Task: estimate the r²SCAN+rVV10 result for an F atom (bonded to Ti of the surface; one of 2 alike) of reacted NF3 (split into NO (with O from the slab, with no bond to the surface) and 3 × F (on Ti)) on hydroxylated anatase TiO2 (001) facet with 4.7 singly coordinated OH groups per nm² (θ = 0.78 nm⁻²) (remark: the real surface's full reconstruction is left out; other products may be lower).
Answer: F–Ti bond length to the surface 1.87 Å and height relative to the topmost heavy atom of the surface before adsorption 0.3 Å